Calculated properties

WSeTe in P-3m1, P-3m1 configuration, 25% heteroatomic pairs
functional: PBE
remark: doubtful: it includes the strain energy of another functional's geometry
total-energy difference E − E(ordered P63mc): 3.930 meV/atom